{"formula": "low-density a-InGaZnO₄ (ρ = 5.53 g/cm³)", "case": "Zn atom (neighbours O at 1.94, 1.99 and 2.02 Å; H at 1.65 Å; nearest metal Zn at 2.92 Å; 1.65 Å from the defect) at interstitial H (charge -1; as H on metal; nearest metals Zn at 1.7 Å, Zn at 1.7 Å, Ga at 3.3 Å, Zn at 3.5 Å and In at 3.7 Å)", "xc": "HSE06 on r²SCAN geometries", "remark": "such values missed their lab check; a learned potential made the glass; usually not the lowest form at this charge", "⁶⁷Zn C_Q [MHz]": -11.1, "electric field gradient asymmetry parameter": 0.65}
{"formula": "the gas-phase reaction SiCl3(NMe2) → SiCl2(NMe2) + Cl", "xc": "PBE0-D3(BJ)", "d(Si-Cl) to the leaving ligand in the reactant [Å]": 2.049, "total bond order to the leaving ligand (Wiberg-Mayer analysis)": 0.85, "k_rel (relaxed force constant) of the bond undergoing dissociation [N/m]": 271, "Σq_Bader over the atoms of the leaving ligand, reactant state [e]": -0.77, "vertical bond dissociation energy, electronic energy only [kJ mol⁻¹]": 459}
{"formula": "butanal adsorbed on amorphous SiO2 with 2.1 OSiMe3 and 2.1 OH per nm²", "case": "coverage 0.69 per nm², reacted: C5H11O (with CH3 from the surface, on Si)", "xc": "HSE06-D3//r²SCAN+rVV10", "remark": "not checked against measurements; one small patch, and a learned potential made the glass; the surface is metastable, as it has a lower form; other products may be lower", "reactive adsorption energy relative to the gas-phase molecule (negative = exothermic) [eV]": -1.90}
{"formula": "reaction GeFBr₃(g) + e⁻ → GeBr₃⁺(g) + F(g) + 2e⁻", "xc": "r²SCAN-D4//ωB97X-D3(BJ)", "remark": "not checked against measurements", "thermochemical threshold E_th(0 K) [eV]": 13.04}
{"formula": "monoclinic HfO₂", "sg": "P2₁/c", "case": "point defect Co_Hf, charge -1, spin 2, about C1 symmetry, nucleus: O with 1 Co at 1.93 Å and 2 Hf at 2.07 to 2.12 Å, 1.93 Å from the atom with the most spin", "xc": "r²SCAN on HSE06 geometries", "remark": "in a test radical the isotropic part was over 25% off the all-electron value", "isotropic hyperfine parameter a for ¹⁷O [MHz]": -20.7, "¹⁷O anisotropic HFCC A_aniso (A∥ = A_iso + 2A_aniso) [MHz]": 4.34}
{"formula": "clean (0001) facet of Ru", "case": "reaction RuO4 → RuO3* + O* at a full inhibitor layer of thiophene (bound by thiophene → C4H4S*; 2.5 per nm²), 1.57 nm² cell, gas at 10 Pa", "xc": "transition-state theory on r²SCAN+rVV10", "remark": "not checked against measurements; an unconfirmed saddle; other bonds change too; with estimated vibrations", "log10(r_net / s⁻¹) per site at 150 °C, competing reactions neglected": 4.3, "log10(r_net / s⁻¹) per site at 250 °C, competing reactions neglected": 4.2, "log10(r_net / s⁻¹) per site at 350 °C, competing reactions neglected": 4.0}
{"formula": "clean Si(001)-(2×1) surface", "case": "band of the antisymmetric Ge-Si stretch of SiH2 bonded to two Ge (one mode per cell) at the reacting site after the step SiH2(g) → SiH2* (at the two atoms of one dimer (bare Ge and bare Ge)), 2.4 nm² cell", "xc": "r²SCAN+rVV10", "remark": "not checked against measurements; this method's intensities are noisy on Si and Ge, and weak ones by twofold or more; the product may have lower forms; less sure, as it couples to atoms that were held", "out-of-plane IR intensity per cell [km/mol]": 0.1}
{"formula": "clean (110) facet of W", "case": "dichlorobis(cyclopentadienyl)hafnium adsorbed on a full inhibitor layer of acetylacetone (enol) (bound by Hacac → C5H7O2* + ½ H2; 2.7 per nm²), less one molecule per cell,, 1.48 nm² cell", "xc": "r²SCAN+rVV10", "remark": "not checked against measurements", "adsorption energy for molecular (undissociated) adsorption, negative if favorable [eV]": -2.06}
{"formula": "the aqueous cleavage of the Si-O bond of Si(OH)3-OZr(OH)3 (a cluster model of a silicate of Zr) by H3PO4", "case": "3 further explicit waters, etchant at 1 mol/L, associative path", "xc": "ωB97M-V/SMD//B3LYP-D4", "remark": "this method missed its lab check; the metal has fewer neighbors than in many solids, so may react far more easily than its film; the metal may hold too few waters; forms with a further bridge, which can be much lower, were left out", "Gibbs free energy of activation ΔG‡ at 25 °C for the greatest climb from the reactants or any previously reached minimum [kJ mol⁻¹]": 68.7, "log10 k (Eyring, per bond, k in s⁻¹, 25 °C, 1 M etchant)": 0.8}
{"formula": "the gas-phase ion-pair formation e⁻ + PdOBr → PdBr⁺ + O⁻ + e⁻", "xc": "B2GP-PLYP-D3(BJ)//ωB97X-D3(BJ)", "remark": "not checked against measurements", "thermochemical threshold E_th(0 K) [eV]": 10.24}
{"formula": "amorphous In-Ga oxide (In:Ga = 1:1)", "case": "In atom (bonded to 5 O; 2.69 Å from the defect) at interstitial H (charge -1; as a hydroxyl; nearest metals Ga at 2.4 Å, Ga at 2.5 Å, In at 2.7 Å, In at 2.7 Å and Ga at 2.7 Å)", "xc": "r²SCAN", "remark": "not checked against measurements; a learned potential made the glass; metals trap two of the electrons, and in HSE06 such forms are almost never as stable as charge +1; includes a lasting rearrangement of the glass; without the cell's charged background, about 0.2 eV higher per unit of positive charge; with the core hole its sign may differ", "ΔE_B(In 1s, initial state) with respect to the pristine-film In average [eV]": -0.32, "initial-state In 1s core-level binding energy shift relative to the same atom in the defect-free structure [eV]": 0.01}
{"formula": "(0001) surface of β-Si₃N₄ with NH₂ and NH coverages of 6.0 and 6.0 nm⁻²", "case": "Hf atom (in Cl3Hf; bonded to 3 Cl, and to 4 N of the surface) of the adsorbed product of the step N-H* + HfCl4 → N-HfCl3* + HCl, coverage 0.67 per nm²", "xc": "r²SCAN on r²SCAN+rVV10 geometries", "remark": "the product may have lower forms", "ground-state Bader charge of Hf [e]": 2.46}
{"formula": "a-In–Ga–Zn–O with cation ratio In:Ga:Zn = 1:1:2", "case": "H atom (neighbours In at 1.81 Å (which has 3 O), Zn at 1.82 Å (3 O); nearest O at 2.92 and 2.96 Å) at an O vacancy holding one H (charge +1; as H on metal; the missing O was bonded to 1 In, 1 Ga and 2 Zn; nearest metals In at 2.0 Å, Zn at 2.3 Å, Zn at 2.4 Å, Ga at 2.7 Å and Zn at 3.5 Å)", "xc": "LAK on r²SCAN geometries", "remark": "such values missed their lab check, which had only other elements; a learned potential made the glass; includes a lasting rearrangement of the glass", "quadrupolar coupling C_Q(²H) [MHz]": 0.052, "electric field gradient asymmetry parameter": 0.50}
{"formula": "SiClCH₃ on the Si-terminated C49-TiSi₂(021) surface (a < c < b)", "xc": "rev-vdW-DF2", "d_min(Si_ads-Si_surf) [Å]": 2.41, "C–H bond distance in the adsorbate [Å]": 1.10, "C–Si bond distance in the adsorbate [Å]": 1.88, "Si–Cl bond distance in the adsorbate [Å]": 2.12}
{"formula": "Ta₂Si", "sg": "I4/mcm", "xc": "r²SCAN+rVV10//rev-vdW-DF2", "ΔH_f(298 K), harmonic approximation [eV per atom]": -0.619}
{"formula": "aqueous-phase ligand exchange equilibrium [In(C₂H₃N₃)(H₂O)₅]³⁺ + C₂H₃N₃ ⇄ [In(C₂H₃N₃)₂(H₂O)₄]³⁺ + H₂O", "case": "ligand, in any protonation state: 1,2,4-triazole", "xc": "r²SCAN-D4/SMD//B3LYP-D4 with no outer waters", "remark": "the same calculation in ωB97M-V/SMD missed its lab check; the method's mean absolute error on like measurements is 8.8 log units", "log10 of the stability constant at 25 °C": 0.9}
{"formula": "the aqueous cleavage of the Ge-Si bond of GeH(SiH3)(OH)-SiH3 (a cluster model of SiGe) by OH⁻", "case": "3 further explicit waters, etchant at 1 mol/L, associative path", "xc": "LC-ωPBE-D3(BJ)/SMD//B3LYP-D4", "remark": "this method missed its lab check", "G_rel of the reactant complex (RC) at 25 °C, with the infinitely separated reactants set to zero [kJ mol⁻¹]": 12.9, "free energy of TS1 (Ge–O formation with H transfer) relative to the isolated reactants at 25 °C [kJ mol⁻¹]": 39.6, "G_rel of the 1st intermediate (adduct, T = 25 °C, referenced to separated reactants) [kJ mol⁻¹]": 38.9, "ΔG(isolated reactants → transition state 2) for cleavage of the Ge–Si bond at 25 °C [kJ mol⁻¹]": 95.8, "relative free energy of the bond-cleaved second intermediate bearing a new group on its center (25 °C, sum of isolated reactants set to zero) [kJ mol⁻¹]": 92.0, "TS3 free energy referenced to the free reactants (H transfer, 25 °C) [kJ mol⁻¹]": 96.6}
{"formula": "the gas-phase dissociative electron attachment e⁻ + AsHEt → AsEt⁻ + H", "xc": "PBE0-D3(BJ)//ωB97X-D3(BJ)", "remark": "not checked against measurements", "thermochemical threshold E_th(0 K) [eV]": 2.09}
{"formula": "Ge", "sg": "P6₃/mmc", "case": "cubic stacking band of 4 layers on (0001), both faces together", "xc": "r²SCAN", "remark": "not checked against measurements", "fault energy per unit area [mJ/m²]": -165, "unrelaxed fault energy [mJ/m²]": -159}
{"formula": "ordinary Hf–O bond in the vicinity of the interface of amorphous HfO₂ on amorphous InGaZn₄O₇", "case": "0.9 Å into the amorphous HfO2 from interface 1, total charge 0, reaction: Hf-O + H2 → Hf-H + H-O", "xc": "HISS", "remark": "one path at one site in one model; not checked against measurements", "transition-state energy, E_TS, with the bare neutral site and H₂ in the gas phase as the energy zero [eV]": 1.35, "E_FS relative to neutral site + H₂(g) [eV]": 0.32}
{"formula": "the aqueous cleavage of the Si-O bond of SiF3-OSi(NH2)3 (a cluster model of silicon oxynitride) by HF with H3O⁺", "case": "3 further explicit waters, etchant at 1 mol/L, its parts already together, associative path", "xc": "PBE0-D3(BJ)/SMD//B3LYP-D4", "remark": "this method missed its lab check; in ωB97M-V/SMD it lies below a neighboring minimum, so is no barrier from that side", "TS3 free energy referenced to the free reactants (H transfer, 25 °C) [kJ mol⁻¹]": -41.0}
{"formula": "amorphous In-Ga oxide (In:Ga = 1:5)", "case": "Ga atom (bonded to 4 O at 1.85 Å), defect-free, quenched sample 2", "xc": "r²SCAN with semicore states", "remark": "such values missed their lab check; a learned potential made the glass", "gallium-71 quadrupolar coupling C_Q [MHz]": 18.3}
{"formula": "single Ta adatom on hydroxylated α-Al2O3(0001), with 15.3 bridging OH per nm²", "case": "unreacted with the surface", "xc": "HSE06+D3(BJ)//r²SCAN+rVV10", "remark": "the same calculation in r2SCAN+rVV10 missed its lab check; rests on an intact structure that is metastable against reacting with the surface", "energy released on adsorbing a free atom from vacuum (positive if exothermic) [eV]": 1.57}
{"formula": "reaction CH₂CN(g) + e⁻ → CHCN(g) + H⁻(g)", "case": "parent molecule: cyanomethyl radical", "xc": "ωB97M-V//ωB97X-D3(BJ)", "remark": "not checked against measurements", "thermochemical threshold E_th(0 K) [eV]": 3.63}